DFT results

ordered Rb$_{0.25}$K$_{0.5}$Li$_{0.25}$Ge$_{0.5}$Si$_{0.5}$ (Pmmn), (120)-oriented surface by DFT-r2SCAN (remark: may be polar) => surface energy σ 0.4 J/m²
LiMg$_{2}$FeTe$_{4}$ (I$\bar{4}$2m) by DFT-r2SCAN => net spin moment 0.0 μB/atom
Ca$_{2}$SnI$_{3}$ (P$\bar{3}$m1) by r2SCAN+rVV10 => B$_{0}$ 18 GPa
Ag2HfTiO5 (P1) by DFT-r2SCAN => ρ 7.12 g/cm^3, energy above the convex hull of competing phases 40 meV per atom, cohesive energy 5.83 eV atom⁻¹